Crystal & Symmetry & System & Theory & Density of states N(E) averaged over approximately E$_F$ ± 0.4 eV [states/eV per atom] \\
\hline
molybdenum arsenide (MoAs$_2$) & C2/m, No. 12 & silicon substitutional on molybdenum, 1 in 12 & MS0 & 0.398 \\